{"formula": "bare Ru(0001)", "case": "band of the Ru-W stretch of W bonded to four F and three Ru (mixed with the Ru-F stretch of F bonded to Ru and W; one mode per cell) at the reacting site after the step WF5* → WF4* + F* (earlier: WF6 dissociates at its bond to F), 1.0 nm² cell", "xc": "r2SCAN+rVV10", "remark": "not checked against measurements; the product may have lower forms", "IIR per cell (E ⊥ surface) [km/mol]": 8.7}
{"formula": "otherwise H-covered Ge(110)", "case": "band of the bend of GeH bonded to three Ge (2 modes per cell) beside the reacting site before the step SiH3CH3(g) → SiH2CH3* + H* (at two bonded surface atoms (bare Ge and bare Ge)), 1.4 nm² cell", "xc": "PBEsol", "remark": "not checked against measurements", "IIR per cell (E ⊥ surface) [km/mol]": 1.2}
{"formula": "otherwise H-saturated Si(110) surface", "case": "band of the antisymmetric Ge-H stretch of GeH3 bonded to Ge (2 modes per cell) at the reacting site after the step GeH4(g) → GeH3* + H* (at two bonded surface atoms (bare Ge and bare Ge)), 1.3 nm² surface cell", "xc": "r2SCAN+rVV10", "remark": "not checked against measurements; the product may have lower forms", "IIR per cell (E ⊥ surface) [km/mol]": 0.1}
{"formula": "pristine Ir(111)", "case": "band of the skeletal bend at C bonded to Co, Ir and O (mixed with the symmetric Co-C stretch of CH bonded to two C and Co; skeletal bend at Ir bonded to C, Co and 9 Ir; the 3rd highest in wavenumber of 3 such; one mode per cell) at the reacting site after the step CoCp(CO)2 → Co(C5H5)(CO)* + CO*, 1.0 nm² surface cell", "xc": "PBEsol", "remark": "not checked against measurements; the product may have lower forms", "IIR per cell (E ⊥ surface) [km/mol]": 0.5}
{"formula": "β-Si3N4(0001) with 6.0 NH2/nm² and 6.0 NH/nm²", "case": "band of the rock of NH2 bonded to Si (the 2nd highest in wavenumber of 3 such; one mode per cell) at the reacting site after the step N-H* + Hf(NEtMe)4 → N-Hf(NEtMe)3* + HNEtMe, 1.5 nm² surface cell", "xc": "PBEsol", "remark": "not checked against measurements; the product may have lower forms; rough, from few k-points", "IR intensity per cell summed over both in-plane directions [km/mol]": 26}
{"formula": "clean Si0.5Ge0.5(001)-2×1", "case": "band of the antisymmetric C-H stretch of CH3 bonded to Si (2 modes per cell) at the reacting site after the step SiH3CH3(g) → SiH2CH3* + H* (at the two atoms of one dimer (bare Si and bare Si)), 2.5 nm² surface cell", "xc": "rev-vdW-DF2", "remark": "not checked against measurements; the product may have lower forms", "IIR per cell (E ⊥ surface) [km/mol]": 3.4}
{"formula": "hydroxylated (101) face of α-cristobalite SiO2 with 4.9 OH nm⁻² present as single silanols", "case": "band of the torsion of OH bonded to Si (one mode per cell) at the reacting site after the step O-HfCl3* + glycol → O-HfCl2(OCH2CH2OH)* + HCl (earlier: HfCl4 binds at O-H and loses Cl as HCl), 1.6 nm² surface cell", "xc": "r2SCAN+rVV10", "remark": "not checked against measurements; the product may have lower forms", "IIR per cell (E ⊥ surface) [km/mol]": 2.5}
{"formula": "hydroxylated (-111) surface of monoclinic HfO2 with 2.3 terminal OH/nm² and 2.3 bridging OH/nm²", "case": "band of the bend of OH bonded to two Hf (the highest in wavenumber of 5 such; one mode per cell) at the reacting site after the step O-H* + TiCl4 → O-TiCl3* + HCl, 1.3 nm² surface cell", "xc": "r2SCAN+rVV10", "remark": "not checked against measurements; the product may have lower forms", "IIR per cell (E ⊥ surface) [km/mol]": 1.2}
{"formula": "hydroxylated monoclinic ZrO2(001), with 7.5 bridging OH per nm²", "case": "band of the O-H stretch of hydrogen-bonded OH bonded to two Zr (the higher in wavenumber of 2 such; one mode per cell) at the reacting site after the step O-H* + MoO2Cl2 → O-MoO2Cl* + HCl, 1.1 nm² cell", "xc": "PBEsol", "remark": "not checked against measurements; the product may have lower forms", "IIR per cell (E ⊥ surface) [km/mol]": 1.3}
{"formula": "(0001)-oriented SiC (4H polytype) with one hydrogen atom bonded to each uppermost silicon atom", "case": "band of the rock of CH3 bonded to Si (mixed with the antisymmetric Si-C stretch of CH3 bonded to Si; the 2nd highest in wavenumber of 3 such; 2 modes per cell) at the reacting site after the step Si-H* + SiMe3(NMe2) → Si-SiMe3* + HNMe2, 1.0 nm² surface cell", "xc": "PBEsol", "remark": "not checked against measurements; the product may have lower forms; rough, from few k-points", "IR intensity per cell summed over both in-plane directions [km/mol]": 210}
{"formula": "hydroxylated α-Al2O3(1-102), with 4.1 terminal OH and 4.1 bridging OH per nm²", "case": "band of the bend of OH bonded to Al (the higher in wavenumber of 2 such; one mode per cell) at the reacting site after the step O-H* + HfCl4 → O-HfCl3* + HCl, 1.2 nm² cell", "xc": "PBEsol", "remark": "not checked against measurements; the product may have lower forms; less sure, as it couples to atoms that were held; rough, from few k-points", "IR intensity per cell summed over both in-plane directions [km/mol]": 210}
{"formula": "amorphous InGaZnO4 surface model (OH coverage = 6.9 nm⁻²)", "case": "band of the O-H stretch of hydrogen-bonded OH bonded to Si (one mode per cell) at the reacting site after the step O-Si(SiCl3)Cl2* + H2O → O-Si(SiCl3)Cl(OH)* + HCl (earlier: Si2Cl6 binds at O-H and loses Cl as HCl; SiCl3 = trichlorosilyl), 1.2 nm² surface cell", "xc": "PBEsol", "remark": "not checked against measurements; one small patch, and a learned potential made the glass; another conformer than in r2SCAN+rVV10; the product may have lower forms", "IIR per cell (E ⊥ surface) [km/mol]": 400}
{"formula": "pristine Rh(111)", "case": "band of the C-H stretch of CH3 bonded to N (the lower in wavenumber of 2 such; 2 modes per cell) at the reacting site before the step NMe2* + H* → HNMe2 (earlier: HNMe2 dissociates at a bond to H), 1.0 nm² surface cell", "xc": "r2SCAN+rVV10", "remark": "not checked against measurements", "IIR per cell (E ⊥ surface) [km/mol]": 4.4}
{"formula": "(110) face of GaAs whose topmost Ga atoms each carry one OH and whose topmost As atoms each carry one H", "case": "band of the Ga-O stretch of O bonded to Ga and Mo (mixed with the skeletal bend at Mo bonded to Cl and three O; one mode per cell) at the reacting site after the step O-H* + MoO2Cl2 → O-MoO2Cl* + HCl, 1.4 nm² surface cell", "xc": "r2SCAN+rVV10", "remark": "not checked against measurements; the product may have lower forms", "IIR per cell (E ⊥ surface) [km/mol]": 1.3}
{"formula": "bare Mo(110)", "case": "band of the W-F stretch of F bonded to Mo and W (2 modes per cell) at the reacting site before the step WF5* → WF4* + F* (earlier: WF6 dissociates at its bond to F), 1.1 nm² cell", "xc": "r2SCAN+rVV10", "remark": "not checked against measurements", "IIR per cell (E ⊥ surface) [km/mol]": 4.5}
{"formula": "clean Si0.25Ge0.75(001)-2×1", "case": "band of the Si-Si stretch of SiH2 bonded to C and Si (mixed with the motion of the slab's own bonds; one mode per cell) at the reacting site after the step SiH3CH3(g) → SiH2CH3* + H* (at the two atoms of one dimer (bare Si and bare Si)), 2.5 nm² surface cell", "xc": "PBEsol", "remark": "not checked against measurements; the product may have lower forms; rough, from few k-points", "IR intensity per cell summed over both in-plane directions [km/mol]": 0.6}
{"formula": "amorphous Si2N2O at surface coverages of 1.7 nm⁻² for NH2, 3.4 nm⁻² for OH and 3.4 nm⁻² for NH", "case": "band of the Si-N stretch of NH2 bonded to Si (2 modes per cell), 1.2 nm² surface cell", "xc": "rev-vdW-DF2", "remark": "not checked against measurements; one small patch, and a learned potential made the glass", "IIR per cell (E ⊥ surface) [km/mol]": 63}